First-principles data

Formula & Theory & Remark & r(Pt···C) of the scissile bond in the transition structure [Å] & Transition-state C–H distance for the bond being formed [Å] & abs(ν_imag) at the TS, rigid slab [1/cm] & q_ads(TS), net Bader charge [e] & Zero-point energy contribution to the forward activation barrier [eV] \\
\hline
reaction Pt(CH2CHCH2)2* + H* → Pt(CH2CHCH2)* + CH3CHCH2* on the Pt(111) surface & rev-vdW-DF2 & the saddle is only one stage's, and another may be higher; DFT didn't follow the whole path & 2.16 & 1.48 & 911 & 0.39 & 0.02 \\